Computed values

Crystal; Symmetry; System; Theory; Result
TaNb2MoS8; Pmm2; neutral vacant S site (Va_{S}) (site 2 of 4), 24-site supercell; OFR2; density of states within about 0.4 eV of the Fermi level 0.441 states/eV per atom
Zr3Mn2Zn; P4/mmm; (110)-oriented surface, 9.0 Å thick layer; GGA-PBEsol; "mean distance to the nearest neighbour 2.655 Å; distance between the film's outermost nuclei 6.883 Å; shortest distance between two atoms 2.608 Å"
Hf3N2O3; Cmc21; P at the N position (P_{N}) (3-fold site), 1 of 8 replaced; DD-r²SCANH; "calculated widest gap near the Fermi level 3.571 eV; calculated gap between filled and empty levels 3.571 eV"
Cd4SSe2Te; R3m; neutral F interstitial (F_{i}), 48-atom simulation cell, with respect to the elemental phases; r²SCAN+D3(BJ); formation energy -2.2 eV
RuB; P63/mmc; -; vdW-DF-C09; "density of states within about 0.2 eV of the Fermi level 0.256 states/eV per atom; mean Fermi velocity 6.658 10⁵ m/s"
Ta3V4Sn; P4/mmm; neutral Sn-on-V antisite, 32-atom cell; HSEsol; density of states within about 0.4 eV of the Fermi level 0.741 states/eV per atom
SrPdF5; C2/c; Ir at the Pd position (Ir_{Pd}), 1 of 4 replaced; PBEsol+DMFT; "largest lasting moment of a d shell in the paramagnet 1.754 μB; largest instantaneous moment of a d shell 1.816 μB"
Eu2O2S; P-3m1; (10-11)-oriented surface, 11.9 Å thick layer; HSE; magnetic moment 2.4 μB/atom